amorphous InGaZnO4, H atom (neighbours Ga at 1.58 Å (which has 3 O), In at 2.43 Å (4 O); nearest O at 2.61 and 2.83 Å) at an O vacancy holding one H (charge +1; as H on metal; the missing O was bonded to 1 In, 1 Ga and 1 Zn; nearest metals Ga at 1.8 Å, Zn at 2.1 Å, In at 2.4 Å, Zn at 3.0 Å and Ga at 3.5 Å) | r2SCAN meta-GGA (remark: such values missed their lab check, which had only other elements; a learned potential made the glass; includes a lasting rearrangement of the glass) | ²H C_Q: 0.069 MHz | asymmetry parameter of the nuclear quadrupole interaction: 0.10